Simulation summary

r²SCAN predicts that Cd3GaC (space group Pm-3m) has a theoretical band gap of 0.00 eV.

DFT-LDA predicts that Ru2LaNaO6 (space group P4/mmm, No. 123) has a theoretical band gap of 0.00 eV.